Computed values

We ran r2SCAN on r2SCAN+rVV10 geometries on a surface Hf atom (bonded to 6 O, and to C of the adsorbate; 2.0 Å below the adsorbate-free surface's top heavy atom) beside intact adsorbed hexafluoroacetylacetone (enol) on hydroxylated (-111) facet of m-HfO2 bearing 2.3 terminal and 2.3 bridging OH groups plus 2.3 adsorbed H2O per nm² (coverage 0.76 per nm²) (remark: at best metastable, as a reacted form is lower; a bond of the surface opens) and found that its net Bader charge of the hafnium atom in the ground state is 2.62 e and its Bader charge of Hf with the core hole (hole charge included) is 2.72 e.